Calculated properties

Calculations on dissociative electron ionisation of isolated SnH2(CF3) (products: SnH2, CF3⁺, 2 e⁻) with CCSD(T)//ωB97X-D3(BJ) (remark: not checked against measurements) yield a thermodynamic threshold (T = 0 K) of 10.69 eV. Calculations on tris(acetylacetonato)ruthenium adsorbed on non-crystalline Ta2O5 with 4.7 surface OH groups per square nanometer (1.27 nm² cell) with optB88-vdW//r2SCAN+rVV10 (remark: not checked against measurements; crowded by its periodic images; one patch of a glass that a learned potential made; the slab has a lower form) yield a molecular adsorption energy (negative if bound) of -2.13 eV. With CCSD(T)//ωB97X-D3(BJ), we obtain for the gas-phase dissociative ionization e⁻ + In(MeCp) → In⁺ + MeCp + 2 e⁻ (remark: not checked against measurements) a thermodynamic threshold (T = 0 K) of 8.90 eV. With PBEsol ΔSCF on r2SCAN+rVV10 geometries, we obtain for a C atom (in C5HF6O2; bonded to 3 F and C; one of 2 alike) of reacted hexafluoroacetylacetone (enol) (split into C5HF6O2 (on Al) and H (on O)) on clean α-Al2O3(0001) slab (coverage 0.73 per nm²) (remark: not checked against measurements; other products may be lower; less sure, as electrons probably drifted into a level that the hole pulls down) a ΔE_B(C 1s) relative to the free Hhfac molecule's C bonded to 3 F and C (non-H neighbours at 1.32, 1.34, 1.35 and 1.54 Å) of -0.75 eV.